Computed values

Within ωB97M-V//ωB97X-D3(BJ), dissociative ionization of gaseous TiO(OH) to TiO⁺ + OH + 2e⁻ by electron impact (remark: not checked against measurements) is found to have a 0 K thermochemical threshold energy of 11.46 eV.
the gas-phase dissociative electron attachment e⁻ + Se(OH)(OEt) → Se(OH)⁻ + OEt was studied in B2GP-PLYP-D3(BJ)//ωB97X-D3(BJ) (remark: not checked against measurements; a structure keeps a stray imaginary mode), where its 0 K thermochemical threshold energy equals 0.73 eV.
Within PBE0-D3(BJ)//ωB97X-D3(BJ), the reaction SnClBr2(g) + e⁻ → SnClBr⁻(g) + Br(g) (remark: not checked against measurements) is found to have a 0 K thermochemical threshold energy of -0.18 eV.
the gas-phase dissociative electron attachment e⁻ + ZnS → Zn + S⁻ was studied in PBE0-D3(BJ)//ωB97X-D3(BJ) (remark: not checked against measurements), where its 0 K thermochemical threshold energy equals -0.66 eV.
the O⁻ + HfH2⁺ ion-pair channel of gas-phase Hf(O)H2 under electron impact was studied in ωB97M-V//ωB97X-D3(BJ) (remark: not checked against measurements), where its 0 K thermochemical threshold energy equals 13.39 eV.
the gas-phase dissociative ionization e⁻ + ZnEt(tBu) → ZnEt⁺ + tBu + 2 e⁻ was studied in PBE0-D3(BJ)//ωB97X-D3(BJ) (remark: not checked against measurements), where its 0 K thermochemical threshold energy equals 9.28 eV.
Within ωB97M-V//ωB97X-D3(BJ), the gas-phase dissociative ionization e⁻ + SeMe → Se + CH3⁺ + 2 e⁻ (remark: not checked against measurements) is found to have a 0 K thermochemical threshold energy of 12.43 eV.
Within r²SCAN-D4//ωB97X-D3(BJ), the gas-phase dissociative ionization e⁻ + NiCpF → NiCp⁺ + F + 2 e⁻ (remark: not checked against measurements) is found to have a 0 K thermochemical threshold energy of 12.14 eV.
Within PBE0-D3(BJ)//ωB97X-D3(BJ), the ionizing electron–CoCl(OH) collision producing CoCl + OH⁺ + 2e in the gas phase (remark: not checked against measurements) is found to have a 0 K thermochemical threshold energy of 17.02 eV.
Within B2GP-PLYP-D3(BJ)//ωB97X-D3(BJ), gas-phase negative ion formation via e⁻ + SeF6 → SeF5 + F⁻ (remark: not checked against measurements) is found to have a 0 K thermochemical threshold energy of 0.29 eV.
Within B2GP-PLYP-D3(BJ)//ωB97X-D3(BJ), the gas-phase dissociative electron attachment e⁻ + PCl2(NEt2) → PCl2 + NEt2⁻ (remark: not checked against measurements) is found to have a 0 K thermochemical threshold energy of 2.42 eV.
the gas-phase ion-pair formation e⁻ + B(allyl)Me2 → BMe2⁺ + allyl⁻ + e⁻ was studied in ωB97M-V//ωB97X-D3(BJ) (remark: not checked against measurements), where its 0 K thermochemical threshold energy equals 9.17 eV.
the gas-phase dissociative ionization e⁻ + AlMe2(nPr) → AlMe2 + nPr⁺ (rearranged) + 2 e⁻ was studied in B2GP-PLYP-D3(BJ)//ωB97X-D3(BJ) (remark: not checked against measurements), where its 0 K thermochemical threshold energy equals 10.44 eV.
Within PBE0-D3(BJ)//ωB97X-D3(BJ), the gas-phase dissociative electron attachment e⁻ + PH(NMe2) → P(NMe2) + H⁻ (remark: not checked against measurements) is found to have a 0 K thermochemical threshold energy of 2.55 eV.
Within B2GP-PLYP-D3(BJ)//ωB97X-D3(BJ), the gas-phase dissociative ionization e⁻ + InCl2(OMe) → InCl(OMe) + Cl⁺ + 2 e⁻ (remark: not checked against measurements) is found to have a 0 K thermochemical threshold energy of 16.52 eV.
dissociative attachment of an electron to an isolated AlH3(thf) molecule to give AlH2(thf) and an atomic hydrogen anion (thf: tetrahydrofuran) was studied in B2GP-PLYP-D3(BJ)//ωB97X-D3(BJ) (remark: not checked against measurements), where its 0 K thermochemical threshold energy equals 3.13 eV.
the gas-phase dissociative electron attachment e⁻ + NbEtCl4 → NbEtCl3 + Cl⁻ was studied in ωB97M-V//ωB97X-D3(BJ) (remark: not checked against measurements), where its 0 K thermochemical threshold energy equals -0.52 eV.
Within CCSD(T)//ωB97X-D3(BJ), the gas-phase ion-pair formation e⁻ + C2HF3 → CHF=CF⁺ + F⁻ + e⁻ (parent molecule: trifluoroethylene) (remark: not checked against measurements; a ground state's spin is unsure) is found to have a 0 K thermochemical threshold energy of 11.93 eV.
Within PBE0-D3(BJ)//ωB97X-D3(BJ), the reaction SiFCl2Br(g) + e⁻ → SiFClBr⁻(g) + Cl(g) (remark: not checked against measurements) is found to have a 0 K thermochemical threshold energy of 1.85 eV.
Within r²SCAN-D4//ωB97X-D3(BJ), the gas-phase ion-pair formation e⁻ + SiHMe → SiMe⁺ + H⁻ + e⁻ (remark: not checked against measurements) is found to have a 0 K thermochemical threshold energy of 9.57 eV.
Zr(OH)2⁺ formation from gas-phase ZrO(OH)2 (e⁻ + ZrO(OH)2 → Zr(OH)2⁺ + O + 2e⁻) was studied in PBE0-D3(BJ)//ωB97X-D3(BJ) (remark: not checked against measurements), where its 0 K thermochemical threshold energy equals 13.43 eV.
Within CCSD(T)//ωB97X-D3(BJ), the gas-phase dissociative ionization e⁻ + MoCl(OEt) → MoCl + OEt⁺ (rearranged) + 2 e⁻ (remark: not checked against measurements) is found to have a 0 K thermochemical threshold energy of 10.00 eV.
the reaction SeH(NH2)(g) + e⁻ → Se(NH2)⁻(g) + H(g) was studied in ωB97M-V//ωB97X-D3(BJ) (remark: not checked against measurements), where its 0 K thermochemical threshold energy equals 1.46 eV.
the gas-phase dissociative ionization e⁻ + ZnCl(dmp) → Zn(dmp)⁺ + Cl + 2 e⁻ (dmp: 3-dimethylaminopropyl) was studied in PBE0-D3(BJ)//ωB97X-D3(BJ) (remark: not checked against measurements), where its 0 K thermochemical threshold energy equals 10.51 eV.